| Formula | Symmetry | Case | Theory | Remark | Result |
|---|---|---|---|---|---|
| NaLuP2S6 | P-1 | at 300 K | r2SCAN meta-GGA | - | phonon thermal conductivity 0.67 W/m·K; lattice contribution to thermal conductivity in the isotopically pure limit 0.68 W/m·K; lattice thermal conductivity including grain-boundary scattering (100 nm grains) 0.58 W/m·K; lattice thermal diffusivity α_L 0.42 mm²/s; isochoric heat capacity per unit volume 1.60 MJ/(m³ K); heat-capacity-weighted anharmonic phonon linewidth as a percentage of frequency 5.0 |
| Bi2CuPtO6 | P21/c, monoclinic | at a temperature of 300 K | r2SCAN meta-GGA | - | lattice thermal conductivity (κ_l) along [100] 7.4 W/m·K; b-axis lattice thermal conductivity 5.5 W/m·K; κ_ph ∥ c 4.9 W/m·K |
| Li2SiO3 | Cmc21, orthorhombic | at a temperature of 300 K | r2SCAN meta-GGA | - | lattice thermal conductivity (κ_l) along [100] 11 W/m·K; b-axis lattice thermal conductivity 13 W/m·K; κ_ph ∥ c 16 W/m·K |
| Mn2FeGe5 | P-4n2 | at 600 K | r2SCAN meta-GGA | metallic, and in good metals electrons carry most of the heat; the lattice part leaves out scattering by electrons, so may be too high | lattice thermal conductivity (κ_l) along [100] 1.4 W/m·K; b-axis lattice thermal conductivity 1.4 W/m·K; κ_ph ∥ c 1.0 W/m·K |